Computed values

At the HSE06-D3(BJ)//r2SCAN+rVV10 level, the reaction aniline → aniline* (which only swaps a proton with the surface) on amorphous TiO2 with 4.1 OH per nm² (1.46 nm² cell) (remark: r2SCAN+rVV10 missed its lab check on barriers; one patch of a glass that a learned potential made; the saddle may be that of another motion; the step only swaps a proton, and leaves the molecule whole) shows an activation barrier (from the adsorbed state) of 1.30 eV and a transition-state energy (relative to the separated reactants) of -0.15 eV. According to HSE06 ΔSCF on r2SCAN+rVV10 geometries, an O atom (in C2H8GaHfO3; bonded to Ga and Hf; accepting an H bond from O) of the adsorbed product of the step Hf-O-H* + GaMe3 → Hf-O-GaMe2* + CH4 (earlier: HfCl4 binds at O-H and loses Cl as HCl, then H2O replaces the grafted group's Cl with OH, releasing HCl (three times)) on α-cristobalite SiO2 (101) with silanol number αOH = 4.9 nm⁻² (single silanols) (surface coverage 0.61 nm⁻²) (remark: its lab check passed, but had no case like this; the product may have lower forms) has a core-level O 1s binding energy (from the vacuum level of the adsorbate-free surface, calibrated to one measured line) of 535.72 eV and a core-level O 1s binding-energy shift (relative to the substrate's own line) of -2.23 eV. At the HSE06 on r2SCAN geometries level, an O atom (bonded to 1 In and 2 Ga; 2.53 Å from the defect) at interstitial H (charge +1; as a hydroxyl; nearest metals Zn at 2.3 Å, Zn at 2.4 Å, In at 2.5 Å, Ga at 2.7 Å and Ga at 3.4 Å) in low-density a-InGaZnO4 (ρ = 5.53 g/cm³) (remark: such values missed their lab check; a learned potential made the glass) shows a quadrupole coupling C_Q of ¹⁷O of 4.88 MHz. At the ωB97M-V//ωB97X-D3(BJ) level, the formation of the TiBr⁺/Br⁻ ion pair in electron collisions with free TiBr2 molecules (remark: not checked against measurements) shows a thermochemical threshold energy at 0 K of 7.96 eV. According to HSE06 hybrid DFT, a Si dangling bond (backed by three Si, a centre of the Pb family) near the interface of Si4O5N2/Si(001) (0.9 Å into the Si from interface 1, total charge 0, reaction: Si-H + HF → Si-F + H2) (remark: one path at one site in one model; not checked against measurements) has an energy of the transition state relative to the neutral passivated site alone and HF in the gas of 2.13 eV, an energy of the final state relative to the neutral passivated site alone and HF in the gas of 0.17 eV and a reaction energy from separated reactants to separated products of -0.51 eV. At the ωB97M-V//ωB97X-D3(BJ) level, gaseous Mo(EtCp)(CO)2 (name: dicarbonyl(ethylcyclopentadienyl)molybdenum) (remark: a ground state's spin is unsure; spin-contaminated) shows a change in the cation's energy on relaxing from the neutral's geometry (the cation is rearranged) of -0.41 eV. At the HSE06 hybrid DFT level, a Si dangling bond (backed by three C) near the interface of SiO2 on 4H-SiC(1-100) (0.3 Å into the 4H-SiC from interface 1) (remark: one site in one model) shows a net spin moment (charge state -1) of 0.00 μB, a length of the Si atom's shortest bond, to C (charge state -1) of 1.99 Å and an intrinsic atomic orbital (IAO) charge of the Si atom (charge state -1) of 0.30 e. According to optB88-vdW//rev-vdW-DF2, CH2N on Si-terminated tetragonal MoSi2(112) (remark: the same calculation in rev-vdW-DF2 missed its lab check) has a formation energy (against CH4(g), NH3(g) and H2(g)) of 0.90 eV. At the r2SCAN meta-GGA level, an O atom (bonded to 2 In and 1 Ga; 2.55 Å from the defect) at an O vacancy holding one H (charge +1; as H on metal; the missing O was bonded to 3 In and 1 Ga; nearest metals Ga at 1.9 Å, In at 2.2 Å, In at 2.5 Å, In at 2.8 Å and In at 3.2 Å) in amorphous In-Ga oxide (In:Ga = 1:1) (remark: such values missed their lab check; a learned potential made the glass) shows a quadrupole coupling C_Q of ¹⁷O of 5.16 MHz and a field-gradient asymmetry η of 0.02. At the DFT-LDA level, rutile TiO2 with 1 Ti replaced by Pb and 1 oxygen vacancy in a supercell of 16 formula units (Cm symmetry, lowest in energy of the configurations tested, zero-stress cell, axes as in ideal rutile (a ≤ b), single domain at constant strain and 0 K) (remark: the same calculation in r2SCAN+rVV10 missed its lab check; the rutile cell is partly reconstructed; the rutile cell can't hold a distortion that may lower it; the cell is polar, so this may be a frozen ferroelectric's response; undoped rutile TiO2 comes out much too soft) shows a permittivity between fields of ±1 MV/cm (along c) of 193, a polarization induced by 1 MV/cm (along c, in the stiffer sense) of 14.33 μC/cm², an energy density stored at 1 MV/cm (along c, in the stiffer sense) of 6.36 J/cm³, a polarization induced by 1 MV/cm (along c, in the softer sense) of 19.75 μC/cm² and an energy density stored at 1 MV/cm (along c, in the softer sense) of 8.72 J/cm³. According to HSE06+rVV10 on r2SCAN+rVV10 geometries, one Mo atom on free-standing monolayer 1H-MoSe2 with one Mo vacancy (remark: not checked against measurements; leaving the opening costs more) has a barrier to pass through the sheet from its deepest site of 8.00 eV. According to LAK, Li2Sr3 (P42/mnm) (r2SCAN-relaxed structure) (remark: the structure isn't fully relaxed) has a ballistic conductance per area (across the (001) plane) of 0.224 ×10¹⁵ S/m², a ballistic conductance per area (across the (100) plane) of 0.217 ×10¹⁵ S/m², a ballistic conductance per area (across the (110) plane) of 0.204 ×10¹⁵ S/m², a ballistic conductance per area (across the (101) plane) of 0.232 ×10¹⁵ S/m² and a ballistic conductance per area (across the (111) plane) of 0.224 ×10¹⁵ S/m². According to r2SCAN+rVV10//rev-vdW-DF2, Mo(CH3NCH2)(N(CH3)2) adsorbed on Si-terminated Mo5Si3(110) (remark: the same calculation in rev-vdW-DF2 missed its lab check) has a formation energy (against Mo(s), CH4(g), NH3(g) and H2(g)) of 3.30 eV. According to rev-vdW-DF2//r2SCAN+rVV10, bis(ethylcyclopentadienyl)ruthenium adsorbed on a full inhibitor layer of thiophene (bound by thiophene → C4H3S* + ½ H2; 3.9 per nm²) on bare TiN(100) (1.78 nm² cell) (remark: not checked against measurements) has a molecular adsorption energy (negative if bound) of -0.80 eV. At the harmonic transition-state theory on optB88-vdW//rev-vdW-DF2 level, CH3CHCH2N(CH3)CH3(a) → CH3N(CH3)CH2CHCH2(a) + H(a) on NiSi(111)-Ni/Si (remark: the same calculation in rev-vdW-DF2 missed its lab check on barriers) shows a log10 of the forward rate constant in s⁻¹ (200 °C) of -3.5, a log10 of the forward rate constant in s⁻¹ (300 °C) of -0.6, a log10 of the forward rate constant in s⁻¹ (400 °C) of 1.5 and a log10 of the backward rate constant in s⁻¹ (300 °C, per site at unit coverages) of -1.6. According to r2SCAN meta-GGA, Cr_i at the 90° Shockley partial in Si (Fd-3m) (Burgers vector 1/6⟨112⟩, line along ⟨110⟩, glide plane (111), core structure: glide set, with the single-period reconstruction, one defect per 15.4 Å of line) (remark: this method missed its lab check; the clean core has a lower form, which was corrected for) has a binding energy to the dislocation (positive if they attract, charge +1) of 0.37 eV and a binding energy to the dislocation (positive if they attract, charge 0) of 0.67 eV.